Computed values

1. monoclinic HfO2, B_i, total spin moment of 1 μB in the +2 charge state and 0 μB in the +1 charge state, with a metastable structure in the +2 charge state: DD-r2SCAN (remark: one charge is never the lowest (negative U); the host also self-traps holes; such values missed their lab check) emission linewidth at 0 K for hole capture by the +1 charge state 0.60 eV